{"compound": "Bi2As4Se6Te3", "system": "sheet", "method": "PBE", "average nearest-neighbour interatomic distance [Å]": 2.729, "distance between the outermost atomic planes [Å]": 7.216, "a-axis length [Å]": 4.023, "b [Å]": 21.07, "mean distance d_avg of the 6 nearest atoms from the As site [Å]": 2.847}
{"compound": "tetragonal Y2PdZnSn4", "space_group": "P4/mmm", "system": "cell parameters taken from Y2PdCdSn4", "method": "PBEsol", "average nearest-neighbour interatomic distance [Å]": 3.115, "mean distance d_avg of the 12 nearest atoms from the Zn site [Å]": 3.202}
{"compound": "C15 NbCr2", "space_group": "Fd-3m", "system": "+2.4% biaxial strain parallel to (001), zero out-of-plane strain", "method": "PBEsol", "average nearest-neighbour interatomic distance [Å]": 2.592, "shortest Nb–neighbor distance in the first coordination shell [Å]": 2.860, "longest Nb bond length in the first coordination shell [Å]": 3.022}
{"compound": "rhombohedral ordered Cd0.5Zn0.5Te", "space_group": "R3m", "system": "cell parameters taken from CdCrTe2", "method": "PBEsol", "average nearest-neighbour interatomic distance [Å]": 2.680, "mean distance d_avg of the 4 nearest atoms from the Zn site [Å]": 2.674}
{"compound": "Co3Pd3Sb2", "space_group": "P4mm", "system": "on the lattice of Co3Ni3Sb2", "method": "PBEsol", "average nearest-neighbour interatomic distance [Å]": 2.508, "mean distance d_avg of the 12 nearest atoms from the Pd site [Å]": 2.641}
{"compound": "ordered TiTe1.5S0.5", "system": "two-dimensional (2D) nanosheet", "method": "PBEsol", "average nearest-neighbour interatomic distance [Å]": 2.572, "distance between the outermost atomic planes [Å]": 3.798, "a-axis length [Å]": 3.397, "b [Å]": 6.270, "mean distance d_avg of the 6 nearest atoms from the Ti site [Å]": 2.683}
{"compound": "Cd2ZnCl6", "system": "two-dimensional (2D) nanosheet, +2.4% in-plane biaxial strain", "method": "LDA", "average nearest-neighbour interatomic distance [Å]": 2.480, "distance between the outermost atomic planes [Å]": 2.710, "shortest Cl–neighbor distance in the first coordination shell [Å]": 2.444, "longest Cl bond length in the first coordination shell [Å]": 2.604}
{"compound": "BiAsO4", "space_group": "Cmmm", "method": "PBE", "remark": "doubtful", "average nearest-neighbour interatomic distance [Å]": 1.953}
{"compound": "orthorhombic Mn3Fe2RuAs3", "space_group": "Amm2", "system": "[100] axis strained by +1.6%, remaining dimensions unchanged", "method": "PBE", "average nearest-neighbour interatomic distance [Å]": 2.455, "shortest Mn–neighbor distance in the first coordination shell [Å]": 2.521, "longest Mn bond length in the first coordination shell [Å]": 2.898}
{"compound": "GaSbSe2Te", "system": "two-dimensional (2D) nanosheet", "method": "PBEsol", "average nearest-neighbour interatomic distance [Å]": 2.718, "distance between the outermost atomic planes [Å]": 6.719, "a-axis length [Å]": 3.935, "mean distance d_avg of the 6 nearest atoms from the Ga site [Å]": 2.752}
{"compound": "trigonal PbSi4C4Sn", "space_group": "P3m1", "system": "+2.4% biaxial strain parallel to (0001), zero out-of-plane strain", "method": "rev-vdW-DF2", "average nearest-neighbour interatomic distance [Å]": 2.014, "shortest Sn–neighbor distance in the first coordination shell [Å]": 2.105, "longest Sn bond length in the first coordination shell [Å]": 2.222}
{"compound": "trigonal ordered AlAs0.5Sb0.5", "space_group": "P3m1", "system": "[1-100] axis strained by +4.5%, remaining dimensions unchanged", "method": "PBE", "average nearest-neighbour interatomic distance [Å]": 2.570, "shortest Al–neighbor distance in the first coordination shell [Å]": 2.514, "longest Al bond length in the first coordination shell [Å]": 2.720}